Computed values

PBEsol on HSE06 geometries run on HfO2 (Pca21), complex formed by a C atom occupying an O lattice site and a Zr atom occupying a Hf lattice site, charge +1, spin 1/2, on the O site with 4 Hf at a mean 2.18 Å, about C1 symmetry, nucleus: Zr with 7 O at 1.97 to 2.80 Å and 1 C at 2.25 Å, part of the defect, 2.25 Å from the atom with the most spin (remark: the electron may be partly the host's own; the isotropic part lacks core polarization) finished: ⁹¹Zr anisotropic hyperfine coupling constant b (A∥ = a + 2b) = -0.46 MHz
HSE run on HfZrO4 (Pc), S on O's site, polar orthorhombic phase, Hf and Zr in alternate (001) planes, charge +3, spin 1/2, on the O site with 2 Hf and 1 Zr at a mean 2.11 Å, about C1 symmetry, nucleus: Zr with 7 O at 1.97 to 2.37 Å, 4.38 Å from the atom with the most spin (remark: this charge is never the stable one; the isotropic part lacks core polarization) finished: ⁹¹Zr anisotropic hyperfine coupling constant b (A∥ = a + 2b) = -4.75 MHz
r²SCAN on HSE06 geometries run on monoclinic ZrO2 (P21/c), F on O's site next to N on O's site, charge +1, spin 1/2, on the O site with 3 Zr at a mean 2.09 Å and the O site with 3 Zr at a mean 2.09 Å, about C1 symmetry, nucleus: Zr with 5 O at 2.04 to 2.23 Å, 1 F at 2.20 Å and 1 N at 2.20 Å, 2.2 Å from the atom with the most spin (remark: this charge is never the stable one; the isotropic part lacks core polarization; in a test radical the isotropic part was over 25% off the all-electron value) finished: ⁹¹Zr anisotropic hyperfine coupling constant b (A∥ = a + 2b) = 0.56 MHz
PBEsol on HSE06 geometries run on 2H-AlN, complex formed by a Be atom occupying an Al lattice site and a Zr atom occupying an Al lattice site, charge +1, spin 1/2, about C1 symmetry, nucleus: Zr with 5 N at 2.02 to 2.90 Å, part of the defect, 3.79 Å from the atom with the most spin (remark: the isotropic part lacks core polarization) finished: ⁹¹Zr anisotropic hyperfine coupling constant b (A∥ = a + 2b) = -0.35 MHz
HSE run on α-Al2O3, complex formed by a Zr atom occupying an Al lattice site and a Zr atom occupying an Al lattice site, charge +1, spin 1/2, about D3 symmetry, nucleus: Zr with 6 O at 2.02 to 2.16 Å, part of the defect and with the most spin, mean of 2 alike (remark: hardly checked against measurements for such a metal; the orbital term is left out, and may be large; the isotropic part lacks core polarization) finished: ⁹¹Zr anisotropic hyperfine coupling constant b (A∥ = a + 2b) = -8.77 MHz
PBEsol on HSE06 geometries run on ZrSiO4 (I41/amd), complex formed by an O vacancy and H at an interstitial site, charge -2, spin 1/2, about C1 symmetry, nucleus: Zr with 1 H at 2.02 Å and 7 O at 2.11 to 2.33 Å, 3.15 Å from the atom with the most spin (remark: hardly checked against measurements for such a metal; the orbital term is left out, and may be large; the isotropic part lacks core polarization) finished: ⁹¹Zr anisotropic hyperfine coupling constant b (A∥ = a + 2b) = -10.3 MHz
PBEsol on HSE06 geometries run on cubic Y2O3 (Ia-3), complex formed by a Zr atom occupying an Y lattice site and a Zr atom occupying an Y lattice site, charge -1, spin 1/2, on the Y site with 6 O at a mean 2.28 Å and the Y site with 6 O at a mean 2.28 Å, about C1 symmetry, nucleus: Zr with 6 O at 2.10 to 2.81 Å, part of the defect, 3.49 Å from the atom with the most spin (remark: hardly checked against measurements for such a metal; the orbital term is left out, and may be large; the isotropic part lacks core polarization) finished: ⁹¹Zr anisotropic hyperfine coupling constant b (A∥ = a + 2b) = 0.39 MHz